Calculated properties

compound & symmetry & functional & calculated least direct gap [eV] & quasiparticle weight at valence top & quasiparticle weight at conduction bottom & calculated band gap with spin-orbit coupling [eV] & calculated least direct gap with spin-orbit coupling [eV] \\
\hline
ordered CdTe$_{0.5}$Se$_{0.5}$ & #122 & GW (G₀W₀@r²SCAN) & 1.67 & 0.77 & 0.80 & 1.49 & 1.49 \\